Crystal & Case & Theory & Remark & Surface formation energy (mean of both faces, relative to the crystal and free H2O at 0 K) [J/m^2] & Binding energy per adsorbed H$_{2}$O relative to the pristine film (negative for favorable binding) [eV] \\
\hline
freestanding Al$_{2}$O$_{3}$ thin film with (001) surfaces and 6 cation layers derived from the bulk θ structure (C2/m) & indexed on a 11.8 × 2.9 × 5.6 Å cell, 2×1 cell, with 1 H2O taken up on each face per 34 Å² cell & r2SCAN on r2SCAN+rVV10 geometries & the same calculation in r2SCAN+rVV10 missed its lab check & 0.84 & -3.560 \\